{"formula": "ordered Sn0.1Si0.4Ge0.5", "sg": "#82", "xc": "DFT (LDA)", "elastic constant C13 [GPa]": 50.57, "elastic constant C33 [GPa]": 136.3, "elastic constant C44 [GPa]": 68.83, "Poisson's ratio (Hill average)": 0.210, "Vickers hardness (empirical estimate) [GPa]": 8.573, "longitudinal speed of sound in a polycrystal [km/s]": 5.834}
{"formula": "beta-CdH2O2", "xc": "r2SCAN+rVV10", "elastic constant C13 [GPa]": 31.28, "elastic constant C33 [GPa]": 67.61, "elastic constant C44 [GPa]": 22.67, "Poisson's ratio (Hill average)": 0.298}
{"formula": "ZrN (zirconium mononitride)", "sg": "#194", "case": "constrained to the TaN lattice", "xc": "DFT-PBEsol", "elastic constant C13 [GPa]": 271.3, "elastic constant C33 [GPa]": 775.8, "elastic constant C44 [GPa]": 148.8, "Poisson's ratio (Hill average)": 0.319, "longitudinal speed of sound in a polycrystal [km/s]": 8.792, "transverse speed of sound in a polycrystal [km/s]": 4.529, "experiment": "unstrained ZrN (Fm-3m): Poisson's ratio = 0.25"}
{"formula": "W2Mo2Se7Te", "sg": "P3m1", "xc": "GFN1-xTB (tight binding)", "remark": "doubtful: it relaxed to a cell whose proportions differ from the given one's by over 8%", "elastic constant C13 [GPa]": 13.71, "elastic constant C33 [GPa]": 93.32, "elastic constant C44 [GPa]": 13.33, "Poisson's ratio (Hill average)": 0.238}
{"formula": "HfPI", "sg": "P3m1", "xc": "DFT (LDA)", "elastic constant C13 [GPa]": 8.67, "elastic constant C33 [GPa]": 50.05, "elastic constant C44 [GPa]": 15.06, "Poisson's ratio (Hill average)": 0.206}
{"formula": "Li1 O1 S1 Y1", "sg": "#156", "xc": "DFT-PBE", "elastic constant C13 [GPa]": 22.20, "elastic constant C33 [GPa]": 221.5, "elastic constant C44 [GPa]": 15.90, "Poisson's ratio (Hill average)": 0.352, "longitudinal speed of sound in a polycrystal [km/s]": 5.926, "transverse speed of sound in a polycrystal [km/s]": 2.829}
{"formula": "Cr1 Mo1 N2", "sg": "#164", "xc": "DFT-PBEsol", "elastic constant C13 [GPa]": 232.3, "elastic constant C33 [GPa]": 840.7, "elastic constant C44 [GPa]": 288.6}
{"formula": "AgSbS2", "sg": "R3m", "xc": "DFT-PBE", "elastic constant C13 [GPa]": 42.26, "elastic constant C33 [GPa]": 120.0, "elastic constant C44 [GPa]": 7.55, "Poisson's ratio (Hill average)": 0.378, "longitudinal speed of sound in a polycrystal [km/s]": 3.826, "transverse speed of sound in a polycrystal [km/s]": 1.695}
{"formula": "C2 Si1 Ti1", "sg": "#115", "xc": "DFT-PBEsol", "elastic constant C13 [GPa]": 138.2, "elastic constant C33 [GPa]": 300.3, "elastic constant C44 [GPa]": 47.17, "Poisson's ratio (Hill average)": 0.363, "longitudinal speed of sound in a polycrystal [km/s]": 8.627, "transverse speed of sound in a polycrystal [km/s]": 4.005}
{"formula": "ordered Sc0.25Ga0.5Al0.25N", "sg": "#156", "xc": "DFT-PBE", "elastic constant C13 [GPa]": 96.01, "elastic constant C33 [GPa]": 290.3, "elastic constant C44 [GPa]": 52.68}
{"formula": "Ga1 In2 O6 Sc1", "sg": "#146", "xc": "r2SCAN+D3(BJ)", "elastic constant C13 [GPa]": 126.2, "elastic constant C33 [GPa]": 262.5, "elastic constant C44 [GPa]": 74.94, "Poisson's ratio (Hill average)": 0.321, "longitudinal speed of sound in a polycrystal [km/s]": 6.860, "transverse speed of sound in a polycrystal [km/s]": 3.519}
{"formula": "Mg1 Pb3 Se4", "sg": "#166", "xc": "DFT-PBE", "elastic constant C13 [GPa]": 37.16, "elastic constant C33 [GPa]": 78.66, "elastic constant C44 [GPa]": 35.52, "Poisson's ratio (Hill average)": 0.281, "longitudinal speed of sound in a polycrystal [km/s]": 3.414, "transverse speed of sound in a polycrystal [km/s]": 1.883}
{"formula": "Al2 As1 Bi1", "sg": "#156", "case": "constrained to the Al2AsSb lattice", "xc": "DFT-PBE", "remark": "doubtful", "elastic constant C13 [GPa]": 32.61, "elastic constant C33 [GPa]": 119.6, "elastic constant C44 [GPa]": 21.82}
{"formula": "In1 Ni1 Sb2", "sg": "#115", "xc": "DFT-PBEsol", "elastic constant C13 [GPa]": 40.96, "elastic constant C33 [GPa]": 51.37, "elastic constant C44 [GPa]": 3.82, "Poisson's ratio (Hill average)": 0.435, "longitudinal speed of sound in a polycrystal [km/s]": 3.187, "transverse speed of sound in a polycrystal [km/s]": 1.081}
{"formula": "ordered Hg0.5Zn0.5S", "sg": "#156", "xc": "DFT-PBEsol", "elastic constant C13 [GPa]": 48.40, "elastic constant C33 [GPa]": 128.1, "elastic constant C44 [GPa]": 19.91}
{"formula": "Cs1 In1 S2", "sg": "#140", "xc": "DFT-PBEsol", "elastic constant C13 [GPa]": 7.49, "elastic constant C33 [GPa]": 96.66, "elastic constant C44 [GPa]": 9.77, "Poisson's ratio (Hill average)": 0.272, "longitudinal speed of sound in a polycrystal [km/s]": 3.046, "transverse speed of sound in a polycrystal [km/s]": 1.704}